Computed values

Formula & Symmetry & Functional & Remark & Energy of mixing from PbTe and PbS in the Fm-3m structure [meV/atom] \\
\hline
ordered PbTe$_{0.5}$S$_{0.5}$ & P4/mmm & B3LYP & doubtful: it includes the strain energy of another functional's geometry & 113.6 \\